Calculated properties

Within PBEsol, full-Heusler Ru2TiSn is found to have an a-axis lattice constant of 6.221 angstrom.
2H-WSe2 was studied in BEEF-vdW, where its a-axis lattice constant equals 3.329 angstrom and its c-axis length equals 14.092 angstrom. In the lab, it shows a = 3.282, c = 12.937 Å (2H).